Task: estimate the PBEsol result for PdNiIn$_{3}$ (P3m1).
Answer: electrical resistivity at 300 K 8.3 μΩ cm

Q: What does PBEsol give for Ga$_{5}$N$_{3}$P$_{2}$ (R3m)?
A: The electronic density of states near the Fermi level (within about 0.2 eV) is 0.050 states/eV per atom.